Task: estimate the ωB97X-D3(BJ) result for the gas-phase reaction between CrO2Cl2 and SiH2 yielding the insertion product CrO2(SiH2Cl)Cl (remark: a species has a lower, rearranged form).
Answer: Cr···Cl separation in the product after cleavage of this bond 3.56 Å, Cr-Cl Mayer BO (cleaved bond, product) 0.04, r(Cr–Si) for the bond formed in the product 2.38 Å, product Mayer bond order for the newly created Cr–Si bond 0.79, r(Si–Cl) for the bond formed in the product 2.03 Å and product Mayer bond order for the newly created Si–Cl bond 1.18

Task: estimate the optB88-vdW//rev-vdW-DF2 result for Pt(PF3)4 adsorbed on Si-terminated PtSi(011) (axes b < a < c) (remark: the same calculation in rev-vdW-DF2 missed its lab check).
Answer: adsorption energy ΔE_ads (exothermic negative) -0.73 eV and ΔE_f [Pt(s), HF(g), PH3(g), H2(g) reference] -8.51 eV

Q: What does rev-vdW-DF2 give for an adlayer of RhCp on Rh(211) (1.78 nm² surface supercell) (remark: not checked against measurements)?
A: The E_f per adsorbate at 4.5 nm⁻² (average, referenced to Rh(s), CH4(g) and H2(g)) is 4.81 eV.

Task: estimate the r2SCAN molecular dynamics result for the recoil ejection of SiCl from the surface of (100) silicon substrate, originally bare with buckled dimers in a p(2×2) pattern, that has taken up 0.8 × 10¹⁴ HCl/cm² (SiCl group with 3 Si–Si bonds to the solid and its Si at 1.94 Å below the outermost atom, launched as a whole with 9.184 eV along the outward normal, 1.18 nm² surface cell, T = 0 K, single trajectory).
Answer: Δz(SiCl, t = 126.62 fs) 3.51 Å, Δz(SiCl, t = 170.62 fs) 4.00 Å and Δz(SiCl, t = 234.42 fs) 4.50 Å

Q: What does optB88-vdW//r2SCAN+rVV10 give for the reaction Cl* + SiH3Me → H* + SiH2MeCl (SiH3Me = methylsilane) on Si0.5Ge0.5(100)-2×1 surface with one chlorine atom bonded to each end of every dimer (1.22 nm² surface unit cell) (remark: r2SCAN+rVV10 missed its lab check on barriers; one random arrangement of the alloy)?
A: The transition-state energy relative to the adsorbed state is 1.15 eV and the transition-state energy relative to the separated reactants is 0.89 eV.

Task: estimate the transition-state theory on optB88-vdW//r2SCAN+rVV10 result for RuO4 adsorbed on a full inhibitor layer of benzotriazole (bound by benzotriazole → C6H4N3* + ½ H2; 4.7 per nm²) on clean (111) facet of Cu (cell footprint 1.48 nm², gas pressure set to 10 Pa) (remark: not checked against measurements; it binds more strongly between the inhibitors; the adsorbed precursor is ionized, so this holds only at about one per cell; with estimated vibrations).
Answer: log10 θ_eq of the intact molecule at 250 °C, neglecting reactions -4.9

Task: estimate the r2SCAN with HSE06 band edges result for interstitial Ti in wurtzite InN (P63mc) (remark: a lower state may be missing; a further charge may be stable; this method missed its lab check).
Answer: highest stable charge q 4 e and lowest stable charge state 0.00 e

Q: What does r2SCAN give for the Ta atom at the [1-100]-axis symmetric tilt grain boundary on the (11-23) plane of hcp Ru (most energetically favourable site, 1 impurity atom per 0.83 nm²)?
A: The r_min(Ta–Ru) measured from the solute is 2.69 Å, the Ta solute charge from Bader analysis is 1.41 e and the Ta solute Voronoi volume is 15.9 Å^3.

Task: estimate the CCSD(T)//ωB97X-D3(BJ) result for gaseous Se(iPr)2 (name: diisopropylselenium) (remark: not checked against measurements; the ion is at best metastable).
Answer: adiabatic electron affinity (anion is a weakly bound complex of fragments) -0.45 eV and anion vertical detachment energy (anion consists of loosely bound fragments) 2.07 eV

Task: estimate the ωB97M-V/SMD//B3LYP-D4 result for the aqueous cleavage of the Ge-F bond of [GeF5-F]²⁻ by acid hydrolysis with H3O⁺ (extra explicit H2O: 3, etchant: 1 mol/L, mechanism: dissociative) (remark: this method missed its lab check).
Answer: effective activation Gibbs energy at 25 °C (maximum rise above the lowest preceding minimum, reactants included) 67.3 kJ mol⁻¹, log10 of the per-bond transition state theory rate in s⁻¹ at 25 °C in 1 M etchant 1.0 and per-bond log_10(k_TST/L mol⁻¹ s⁻¹) at 25 °C in the dilute limit 1.0

Q: What does rev-vdW-DF2 on r2SCAN+rVV10 geometries give for the reaction Si-O + H2 → Si-H + H-O of one molecule with one Si-O bond in Si27C18O45H54 supercell representing low-k OSG (SiCOH) with 2 terminal methyls per 3 Si (site-averaged over 3 representative bonds) (remark: the same calculation in r2SCAN+rVV10 missed its lab check on reaction energies; the glass is a bond-switching model)?
A: The E(product) − E(empty glass) − E(free molecule) is 1.15 eV.

Task: estimate the r2SCAN-D4//ωB97X-D3(BJ) result for HCNH → HNC + H (gas phase) (parent molecule: iminomethyl radical) (remark: not checked against measurements).
Answer: energy required to break the bond at T = 0 K 1.63 eV